DFT results

With transition-state theory on r2SCAN+rVV10, we obtain for MoO2Cl2 adsorbed on a full inhibitor layer of butyltrihydroxysilane (bound by Si(nBu)(OH)3 + OH* → SiC4H11O3* + H2O; 3.6 per nm²) on a-Al2O3 (7.2 OH/nm²) (slab cell with a surface area of 1.11 nm²) (remark: not checked against measurements; one patch of a glass that a learned potential made; the slab has a lower form; with estimated vibrations) a Arrhenius activation energy of molecular desorption (400 °C) of 0.83 eV, a log10 of the prefactor of molecular desorption in s⁻¹ (400 °C) of 17.3, a log10 of the rate constant of molecular desorption in s⁻¹ (250 °C) of 9.3, a log10 of the rate constant of molecular desorption in s⁻¹ (400 °C) of 11.1 and a log10 of the rate constant of molecular desorption in s⁻¹ (550 °C) of 12.2.
Calculations on bis(cyclopentadienyl)ruthenium adsorbed on Si(100)-(2×1) with H-Si-Si-H surface dimers (one H per dimer atom) (slab cell with a surface area of 1.18 nm²) with transition-state theory on r2SCAN+rVV10 (remark: not checked against measurements) yield a Arrhenius activation energy of molecular desorption (250 °C) of 0.45 eV, a log10 of the prefactor of molecular desorption in s⁻¹ (250 °C) of 16.3, a log10 of the rate constant of molecular desorption in s⁻¹ (150 °C) of 10.9, a log10 of the rate constant of molecular desorption in s⁻¹ (250 °C) of 11.9, a log10 of the rate constant of molecular desorption in s⁻¹ (350 °C) of 12.6 and a log10 of the rate constant of molecular desorption in s⁻¹ (450 °C) of 13.1.
With transition-state theory on rev-vdW-DF2//r2SCAN+rVV10, we obtain for MoCl5 adsorbed on a full inhibitor layer of (dimethylamino)trimethylsilane (bound by SiMe3(NMe2) + H* → SiC3H9* + C2H7N; 2.5 per nm²) on a-HfO2 (6.7 OH/nm²) (slab cell with a surface area of 1.19 nm²) (remark: not checked against measurements; one patch of a glass that a learned potential made; with estimated vibrations) a Arrhenius activation energy of molecular desorption (400 °C) of 0.46 eV, a log10 of the rate constant of molecular desorption in s⁻¹ (250 °C) of 12.1 and a log10 of the rate constant of molecular desorption in s⁻¹ (400 °C) of 13.1.
With transition-state theory on r2SCAN+rVV10, we obtain for tetrakis(dimethylamido)titanium adsorbed on a full inhibitor layer of acetic acid (bound by AcOH + NH2* → C2H3O2* + NH3; 4.3 per nm²), less one molecule per cell, on amorphous Si3N4 with 4.3 NH2 and 4.3 NH per nm² (1.16 nm² cell) (remark: not checked against measurements; one patch of a glass that a learned potential made; the slab has a lower form; with estimated vibrations) a Arrhenius activation energy of molecular desorption (250 °C) of 0.77 eV, a log10 of the prefactor of molecular desorption in s⁻¹ (250 °C) of 18.8, a log10 of the rate constant of molecular desorption in s⁻¹ (150 °C) of 9.7, a log10 of the rate constant of molecular desorption in s⁻¹ (250 °C) of 11.4 and a log10 of the rate constant of molecular desorption in s⁻¹ (350 °C) of 12.6.
Calculations on (dimethylamino)trimethylsilane adsorbed on 4H-SiC(0001), with one OH on each top Si atom (0.98 nm² cell) with transition-state theory on ωB97M-V//r2SCAN+rVV10 (remark: not checked against measurements; on the hexagonally stacked one of this polytype's two terraces) yield a Arrhenius activation energy of molecular desorption (250 °C) of 0.58 eV, a log10 of the rate constant of molecular desorption in s⁻¹ (150 °C) of 10.9 and a log10 of the rate constant of molecular desorption in s⁻¹ (250 °C) of 12.3.
With transition-state theory on optB88-vdW//r2SCAN+rVV10, we obtain for tetrakis(dimethylamido)zirconium adsorbed on clean (111) facet of Cu (slab cell with a surface area of 0.88 nm²) (remark: not checked against measurements; crowded by its periodic images) a Arrhenius activation energy of molecular desorption (250 °C) of 1.60 eV, a log10 of the rate constant of molecular desorption in s⁻¹ (150 °C) of 3.4, a log10 of the rate constant of molecular desorption in s⁻¹ (250 °C) of 7.1, a log10 of the rate constant of molecular desorption in s⁻¹ (350 °C) of 9.6 and a log10 of the rate constant of molecular desorption in s⁻¹ (450 °C) of 11.3.
With transition-state theory on optB88-vdW//r2SCAN+rVV10, we obtain for bis(ethylcyclopentadienyl)ruthenium adsorbed on a full inhibitor layer of methanesulfonic acid (bound by MeSO3H + OH* → CH3SO3* + H2O; 0.7 per nm²) on SiOCH model surface of methylated a-SiO2 (2.8 Si-CH3/nm², 1.4 OH/nm²) (slab cell with a surface area of 1.45 nm²) (remark: not checked against measurements; one patch of a glass that a learned potential made; the slab may have a lower form; with estimated vibrations) a Arrhenius activation energy of molecular desorption (250 °C) of 0.75 eV, a log10 of the rate constant of molecular desorption in s⁻¹ (150 °C) of 9.2, a log10 of the rate constant of molecular desorption in s⁻¹ (250 °C) of 11.0 and a log10 of the rate constant of molecular desorption in s⁻¹ (350 °C) of 12.1.
With transition-state theory on r2SCAN+rVV10, we obtain for H2O adsorbed on a full inhibitor layer of trimethoxy(propyl)silane (bound by Si(nPr)(OMe)3 → SiC5H13O2* + CH2O* + ½ H2; 2.0 per nm²) on bare Mo(110) (1.54 nm² cell) (remark: this method missed its lab check on layers' densities and losses) a Arrhenius activation energy of molecular desorption (250 °C) of 0.51 eV, a log10 of the prefactor of molecular desorption in s⁻¹ (250 °C) of 16.5, a log10 of the rate constant of molecular desorption in s⁻¹ (150 °C) of 10.4, a log10 of the rate constant of molecular desorption in s⁻¹ (250 °C) of 11.6, a log10 of the rate constant of molecular desorption in s⁻¹ (350 °C) of 12.4 and a log10 of the rate constant of molecular desorption in s⁻¹ (450 °C) of 12.9.
With transition-state theory on optB88-vdW//r2SCAN+rVV10, we obtain for MoCl5 adsorbed on a full inhibitor layer of hexanethiol (bound by HexSH → C6H13S* + ½ H2; 5.6 per nm²), less one molecule per cell, on clean TiN(100) (slab cell with a surface area of 1.78 nm²) (remark: not checked against measurements; the adsorbed precursor is ionized, so this holds only at about one per cell; with estimated vibrations) a Arrhenius activation energy of molecular desorption (400 °C) of 1.10 eV, a log10 of the rate constant of molecular desorption in s⁻¹ (250 °C) of 6.2, a log10 of the rate constant of molecular desorption in s⁻¹ (400 °C) of 8.6 and a log10 of the rate constant of molecular desorption in s⁻¹ (550 °C) of 10.1.
With transition-state theory on r2SCAN+rVV10, we obtain for tricarbonyl(cycloheptatriene)molybdenum adsorbed on a full inhibitor layer of aniline (bound by aniline → C6H6N* + ½ H2; 2.0 per nm²), less one molecule per cell, on clean (110) facet of W (slab cell with a surface area of 1.48 nm²) (remark: not checked against measurements; the adsorbed molecule has taken so much charge that it has all but reacted; with estimated vibrations) a Arrhenius activation energy of molecular desorption (250 °C) of 6.18 eV, a log10 of the prefactor of molecular desorption in s⁻¹ (250 °C) of 21.6, a log10 of the rate constant of molecular desorption in s⁻¹ (150 °C) of -52.0, a log10 of the rate constant of molecular desorption in s⁻¹ (250 °C) of -37.9 and a log10 of the rate constant of molecular desorption in s⁻¹ (350 °C) of -28.3.
With transition-state theory on optB88-vdW//r2SCAN+rVV10, we obtain for MoO2Cl2 adsorbed on a full inhibitor layer of acetic acid (bound by AcOH + OH* → C2H3O2* + H2O; 5.7 per nm²), less one molecule per cell, on wurtzite CoO(0001) with 5.7 bridging OH per nm² (a model of cobalt's native oxide) (1.40 nm² cell) (remark: not checked against measurements; this method nearly closes the oxide's gap; with estimated vibrations) a Arrhenius activation energy of molecular desorption (400 °C) of 1.87 eV, a log10 of the rate constant of molecular desorption in s⁻¹ (250 °C) of -0.8, a log10 of the rate constant of molecular desorption in s⁻¹ (400 °C) of 3.3 and a log10 of the rate constant of molecular desorption in s⁻¹ (550 °C) of 5.8.
With transition-state theory on rev-vdW-DF2//r2SCAN+rVV10, we obtain for tetrakis(dimethylamido)hafnium adsorbed on a full inhibitor layer of CF3COOH (bound by CF3COOH → C2O2F3* + ½ H2; 6.3 per nm²), less one molecule per cell, on bare Ru(0001) (1.57 nm² cell) (remark: not checked against measurements; the adsorbed precursor is ionized, so this holds only at about one per cell; with estimated vibrations) a Arrhenius activation energy of molecular desorption (250 °C) of 0.65 eV, a log10 of the rate constant of molecular desorption in s⁻¹ (150 °C) of 11.4 and a log10 of the rate constant of molecular desorption in s⁻¹ (250 °C) of 12.9.
With transition-state theory on ωB97M-V//r2SCAN+rVV10, we obtain for tetrakis(ethylmethylamido)hafnium adsorbed on AlN(0001) with 0.75 ML NH2 + 0.25 ML NH3 on the surface Al atoms (slab cell with a surface area of 1.00 nm²) (remark: not checked against measurements; crowded by its periodic images; the polar slab has an unscreened field) a Arrhenius activation energy of molecular desorption (250 °C) of 1.03 eV, a log10 of the rate constant of molecular desorption in s⁻¹ (150 °C) of 7.6, a log10 of the rate constant of molecular desorption in s⁻¹ (250 °C) of 10.0, a log10 of the rate constant of molecular desorption in s⁻¹ (350 °C) of 11.5 and a log10 of the rate constant of molecular desorption in s⁻¹ (450 °C) of 12.6.
Calculations on HfCl4 adsorbed on a-Ta2O5 (4.7 OH/nm²) (slab cell with a surface area of 1.27 nm²) with transition-state theory on r2SCAN+rVV10 (remark: not checked against measurements; one patch of a glass that a learned potential made; the slab has a lower form) yield a Arrhenius activation energy of molecular desorption (250 °C) of 2.10 eV, a log10 of the prefactor of molecular desorption in s⁻¹ (250 °C) of 17.9, a log10 of the rate constant of molecular desorption in s⁻¹ (150 °C) of -7.1, a log10 of the rate constant of molecular desorption in s⁻¹ (250 °C) of -2.3, a log10 of the rate constant of molecular desorption in s⁻¹ (350 °C) of 0.9 and a log10 of the rate constant of molecular desorption in s⁻¹ (450 °C) of 3.2.
Calculations on bis(cyclopentadienyl)dimethylhafnium adsorbed on a-TiO2 (4.1 OH/nm²) (slab cell with a surface area of 1.46 nm²) with transition-state theory on r2SCAN+rVV10 (remark: not checked against measurements; one patch of a glass that a learned potential made) yield a Arrhenius activation energy of molecular desorption (250 °C) of 0.98 eV, a log10 of the prefactor of molecular desorption in s⁻¹ (250 °C) of 18.1, a log10 of the rate constant of molecular desorption in s⁻¹ (150 °C) of 6.4, a log10 of the rate constant of molecular desorption in s⁻¹ (250 °C) of 8.7, a log10 of the rate constant of molecular desorption in s⁻¹ (350 °C) of 10.2 and a log10 of the rate constant of molecular desorption in s⁻¹ (450 °C) of 11.2.
Calculations on bis(cyclopentadienyl)cobalt adsorbed on Cu2O(100) with 5.6 bridging OH per nm² (a model of copper's native oxide) (1.43 nm² cell) with transition-state theory on rev-vdW-DF2//r2SCAN+rVV10 (remark: not checked against measurements) yield a Arrhenius activation energy of molecular desorption (250 °C) of 0.50 eV, a log10 of the rate constant of molecular desorption in s⁻¹ (150 °C) of 10.9, a log10 of the rate constant of molecular desorption in s⁻¹ (250 °C) of 12.0 and a log10 of the rate constant of molecular desorption in s⁻¹ (350 °C) of 12.8.
Calculations on HfCl4 adsorbed on a full inhibitor layer of 3-hexyne (bound by hexyne + H* → C6H11*; 2.7 per nm²), less one molecule per cell, on amorphous MoO3 with 4.1 × 10¹⁴ OH/cm² (model of Mo native oxide) (slab cell with a surface area of 1.46 nm²) with transition-state theory on HSE06-D3(BJ)//r2SCAN+rVV10 (remark: not checked against measurements; one patch of a glass that a learned potential made; with estimated vibrations) yield a Arrhenius activation energy of molecular desorption (250 °C) of 1.06 eV, a log10 of the rate constant of molecular desorption in s⁻¹ (150 °C) of 5.1, a log10 of the rate constant of molecular desorption in s⁻¹ (250 °C) of 7.6 and a log10 of the rate constant of molecular desorption in s⁻¹ (350 °C) of 9.2.
With transition-state theory on r2SCAN+rVV10, we obtain for bis(ethylcyclopentadienyl)ruthenium adsorbed on a full inhibitor layer of trimethoxy(propyl)silane (bound by Si(nPr)(OMe)3 + H* → SiC5H13O2* + CH4O; 2.3 per nm²) on hydroxylated m-ZrO2(-111) with 4.5 bridging OH/nm² (slab cell with a surface area of 1.33 nm²) (remark: not checked against measurements; with estimated vibrations) a Arrhenius activation energy of molecular desorption (250 °C) of 0.57 eV, a log10 of the prefactor of molecular desorption in s⁻¹ (250 °C) of 18.2, a log10 of the rate constant of molecular desorption in s⁻¹ (150 °C) of 11.4 and a log10 of the rate constant of molecular desorption in s⁻¹ (250 °C) of 12.7.